Calculated properties

formula, symmetry, system, functional, result
La2FeAlO6, R-3, uniaxial [0001] strain of -3%, DFT (PBEsol), mean transverse strain 0.906 %
Mn2SeTe, P3m1, lattice fixed to that of Zn2SeTe, DFT (PBE), mean Fermi velocity 1.713 10⁵ m/s; largest spin moment on one atom 4.162 μB
CsCaBr2I, Pmma, -, DFT (PBE), calculated band gap 3.8 eV
In3Ag5Se4, Cm, -, AM05, calculated band gap 0.0 eV